HSE06 on r2SCAN geometries run on amorphous Ga-Zn oxide (Ga:Zn = 2:1), Ga atom (bonded to 4 O; 2.40 Å from the defect) at an O vacancy (charge +2; the missing O was bonded to 2 Ga and 1 Zn; nearest metals Ga at 1.8 Å, Zn at 2.3 Å, Ga at 2.4 Å, Ga at 3.1 Å and Ga at 3.1 Å) (remark: such values missed their lab check; a learned potential made the glass) finished: ⁷¹Ga QCC (C_Q) = 24.5 MHz
HSE06 on r2SCAN geometries run on amorphous Ga-Zn mixed oxide with a molar Ga-to-Zn ratio of 5:1, Ga atom (neighbours O at 1.82, 1.82, 1.82 and 1.95 Å; nearest metal Ga at 3.00 Å; 2.41 Å from the defect) at interstitial H (charge +1; as a hydroxyl; nearest metals Ga at 2.4 Å, Ga at 2.4 Å, Ga at 2.4 Å, Ga at 2.5 Å and Ga at 2.9 Å) (remark: such values missed their lab check; a learned potential made the glass) finished: ⁷¹Ga QCC (C_Q) = 29.1 MHz, asymmetry parameter η of the electric field gradient tensor = 0.61